LiS₄SiSr₄ [No. 50] was studied in r2SCAN, where its magnetic moment per atom equals 0.0 μB per atom.
Within r2SCAN+rVV10, the (102) surface plane of Cd₃GeTe₄ [No. 121] is found to have an ionization energy of 5.0 eV.
AgIn₂Zr₅ [No. 140] was studied in r2SCAN, where its cell volume per atom equals 22 Å3/atom.
Within r2SCAN, the (001) surface plane of AlHgPd [No. 99] is found to have a surface energy σ of 0.5 J/m^2.